Simulation summary

Within rev-vdW-DF2, splitting of AlH(N(CH3)2)* into AlH* and N(CH3)2* on the Al/Ru termination of RuAl(110) (remark: this method puts whole depositions too far uphill) is found to have a reaction energy (each species adsorbed separately) of 0.70 eV.

The reaction Al-O + NH3 → Al-NH2 + H-O of one molecule with one Al-O bond in non-crystalline Al2SiO5 (at one 1.72 Å bond picked for a low transition state and for a low product, with the attacked Al bonded to 4 O, and the leaving O to 2 Al at an angle of 169° to the bond) was studied in r2SCAN on r2SCAN+rVV10 geometries (remark: the same calculation in r2SCAN+rVV10 missed its lab check on reaction energies; a learned potential made the glass; other bonds change too; the search is unsure in glasses with a metal; the attacked bond doesn't fully break), where its reaction energy (from the free gas and the empty glass, negative if favourable) equals -0.94 eV.

Within r2SCAN+rVV10//rev-vdW-DF2, the reaction Ir(CH2CHCH2)(CO)3* → Ir(CH2CHCH)(CO)3* + H* on Ir(111) (remark: this method puts whole depositions too far uphill; a bond is so stretched that an adsorbate may be little more than its pieces; a ligand is bound by another atom than usual) is found to have a reaction energy (each species adsorbed separately) of -0.03 eV.

the decomposition SiH3SiH2SiH2* → SiH2SiH2* + SiH3* on MoSi2(110) (tetragonal, Mo/Si-terminated) was studied in optB88-vdW//rev-vdW-DF2 (remark: not checked against measurements; a bond is so stretched that an adsorbate may be little more than its pieces), where its reaction energy (each species adsorbed separately) equals -0.03 eV.

the reaction CuCl* + Si(CH3)3* → Cu* + SiCl(CH3)3* on Cu(111) was studied in optB88-vdW//rev-vdW-DF2 (remark: this method puts whole depositions too far uphill), where its reaction energy (each species adsorbed separately) equals 0.12 eV.

the reaction AlH(N(CH3)3)* → AlH* + N(CH3)3* on Al/Cu-terminated η2-CuAl(001) (axes b < c < a) was studied in optB88-vdW//rev-vdW-DF2 (remark: this method puts whole depositions too far uphill), where its reaction energy (each species adsorbed separately) equals -0.18 eV.

the surface reaction N2H4(ads) → 2 NH2(ads) on Rh(111) with CO preadsorbed at a coverage of 9.9 nm⁻² (1.01 nm² cell) was studied in optB88-vdW//rev-vdW-DF2 (remark: not checked against measurements), where its reaction energy (each species adsorbed separately) equals -0.31 eV.

Within RPBE//rev-vdW-DF2, the reaction CH* → C* + H* on Al-terminated NiAl(100) (remark: not checked against measurements) is found to have a reaction energy (each species adsorbed separately) of 0.04 eV.

The etch step HBr(g) → Br (on 1 Y) + H (on 1 O) (HBr splitting its H-Br bond, starting over Y and O) on hydroxylated bixbyite Y2O3(111), with 3.1 bridging OH per nm² (1.94 nm² cell) was studied in r2SCAN+rVV10 (remark: not checked against measurements), where its reaction energy (from the separated reactants to the product) equals -2.43 eV.

Within r2SCAN+rVV10//rev-vdW-DF2, CH3CH2I* → C2H5* + I* on Ru(0001) already carrying 11.8 × 10¹⁴ F adatoms/cm² (1.02 nm² cell) (remark: not checked against measurements; the layer rearranges into a higher form than its reference, and a lower one may exist) is found to have a reaction energy (each species adsorbed separately) of 0.14 eV.

The reaction Ge-Se + H2S → Ge-SH + H-Se of one molecule with one Ge-Se bond in non-crystalline GeSe2 (at one 2.39 Å bond picked as typical, with the attacked Ge bonded to 4 Se, and the leaving Se to 1 Se and 1 Ge at an angle of 102° to the bond) was studied in PBE0-D3(BJ) on r2SCAN+rVV10 geometries (remark: the same calculation in r2SCAN+rVV10 missed its lab check on reaction energies; a learned potential made the glass; includes a lasting rearrangement of the glass), where its reaction energy (from the free gas and the empty glass, negative if favourable) equals 0.38 eV.

Within r2SCAN+rVV10, the etch step F2(g) → 2 F (together on a further Si), with the surface's Si-Si and Si-H parted, and Si-H formed (the first reaction of F2 near the Si-Si dimer bond of (*Si)2(*SiH)SiF) on H-terminated Si(100)-(2×1), one H per dimer atom (1.18 nm² cell) (remark: not checked against measurements; other bonds change too) is found to have a reaction energy (from the separated reactants to the product) of -7.51 eV.

Within rev-vdW-DF2//r2SCAN+rVV10, the reaction C2H5* → H* + C2H4(g) (β-hydride elimination; the group's β H atom goes to a surface N atom that is three or more bonds from its site) at two bonded surface atoms (In-C2H5 and N-H) on otherwise clean InN(10-10) (1.61 nm² cell) (remark: not checked against measurements) is found to have a reaction energy (to the separated products) of 0.36 eV, a reaction energy (to the adsorbed products, before desorption) of -0.11 eV and a desorption energy of the gaseous product of 0.48 eV.

The reaction Zn-O + HCl → Zn-Cl + H-O of one molecule with one Zn-O bond in non-crystalline InGaZnO4 (at one 2.05 Å bond picked for a low transition state, with the attacked Zn bonded to 4 O, and the leaving O to 2 Ga and 2 Zn at angles of 99°, 113° and 126° to the bond) was studied in PBE0-D3(BJ) on r2SCAN+rVV10 geometries (remark: the same calculation in r2SCAN+rVV10 missed its lab check on reaction energies; a learned potential made the glass; other bonds change too; the search is unsure in glasses with a metal; the molecule falls apart with no barrier), where its reaction energy (from the free gas and the empty glass, negative if favourable) equals -0.35 eV.

Within r2SCAN+rVV10, the reaction O-Zr(NEtMe)3* → O-ZrH(NEtMe)2* + MeN=CHMe (β-hydride elimination; following O-H* + Zr(NEtMe)4 → O-Zr(NEtMe)3* + HNEtMe; the grafted Zr is bonded to one O and one OH of the surface) on α-cristobalite SiO2(101) with 4.9 single silanols per nm² (1.63 nm² cell) (remark: not checked against measurements) is found to have a reaction energy (to the separated products) of 2.38 eV, a reaction energy (to the separated products, at the best site found) of 2.12 eV, a reaction energy (to the adsorbed products, before desorption) of 1.29 eV and a desorption energy of the gaseous product of 1.09 eV.

The reaction Si-O + CH3OH → Si-OCH3 + H-O of one molecule with one Si-O bond in organosilicate glass (SiCOH) in porous form (methyl:Si = 2:3, cell formula Si27C18O45H54) (at one 1.62 Å bond picked as typical, with the attacked Si bonded to 3 O and 1 C, and the leaving O to 2 Si at an angle of 150° to the bond) was studied in PBE0-D3(BJ) on r2SCAN+rVV10 geometries (remark: the same calculation in r2SCAN+rVV10 missed its lab check on reaction energies; the glass is a bond-switching model), where its reaction energy (from the free gas and the empty glass, negative if favourable) equals 0.17 eV.

Within HSE06-D3(BJ)//r2SCAN+rVV10, the reaction H2O → OH* + H* (dissociative adsorption) on bare β-Si3N4(0001) (1.50 nm² cell) (remark: not checked against measurements) is found to have a reaction energy (from the separated reactants to the product, at the best site found) of -4.13 eV.

SiH2(CH3)2* → SiH(CH3)2* + H* on Co(0001) was studied in r2SCAN+rVV10//rev-vdW-DF2 (remark: not checked against measurements), where its reaction energy (each species adsorbed separately) equals -1.81 eV.

The reaction Ge-Ge + NH3 → Ge-NH2 + H-Ge of one molecule with one Ge-Ge bond in non-crystalline GeSe (mean over 3 typical bonds) was studied in PBE0-D3(BJ) on r2SCAN+rVV10 geometries (remark: the same calculation in r2SCAN+rVV10 missed its lab check on reaction energies; a learned potential made the glass; many such bonds gave no path; at some sites the attacked bond doesn't fully break; at some sites it includes a lasting rearrangement of the glass), where its reaction energy (from the free gas and the empty glass, negative if favourable) equals 1.78 eV.

Within HSE06-D3(BJ)//r2SCAN+rVV10, the etch step (*Ge)(*GeH)2Ge• + SF4(g) → (*Ge)(*GeH)2GeF + SF3(g) (the dangling bond taking F from SF4) on H-Ge(110) surface with each top Ge atom singly terminated (1.36 nm² cell) (remark: not checked against measurements; a structure isn't fully relaxed) is found to have a reaction energy (from the separated reactants to the separated products) of -0.75 eV.

Within PBE0-D3(BJ) on r2SCAN+rVV10 geometries, the reaction Si-O + HBr → Si-Br + H-O of one molecule with one Si-O bond in amorphous Hf2Si2O5N2 (at one 1.68 Å bond picked as typical, with the attacked Si bonded to 2 O and 2 N, and the leaving O to 1 Si and 2 Hf at angles of 92° and 127° to the bond) (remark: the same calculation in r2SCAN+rVV10 missed its lab check on reaction energies; a learned potential made the glass; other bonds change too; the search is unsure in glasses with a metal; the molecule falls apart with no barrier; the attacked bond doesn't fully break) is found to have a reaction energy (from the free gas and the empty glass, negative if favourable) of 0.69 eV.

Within optB88-vdW//rev-vdW-DF2, the formation of Mo(NH2)(PF3)3* and PF3* from Mo(NH2)(PF3)4* on the Mo/N-terminated (001) facet of β-phase Mo2N (remark: this method puts whole depositions too far uphill) is found to have a reaction energy (each species adsorbed separately) of -0.75 eV.

The ligand transfer F* + Si(CH3)4 → CH3* + SiF(CH3)3, which hands CH3 to the added Ga atom (originally bonded to 6 F) on (01-12) GaF3 with one additional GaF3 unit (2.01 nm² cell) was studied in ωB97M-V//r2SCAN+rVV10 (remark: not checked against measurements; a surface atom is also pulled from its site; the product has a lower form), where its reaction energy (from the separated reactants to the separated products) equals -0.79 eV and its desorption energy of the gaseous product equals 1.41 eV.

SiH2I2* → SiH2I* + I*, Co/Si-terminated CoSi(100), 2.6 acac nm⁻² precoverage (1.56 nm² cell, acac: acetylacetonate) was studied in optB88-vdW//rev-vdW-DF2 (remark: not checked against measurements; it may split as it lands; the layer rearranges into a higher form than its reference, and a lower one may exist), where its reaction energy (each species adsorbed separately) equals -0.08 eV.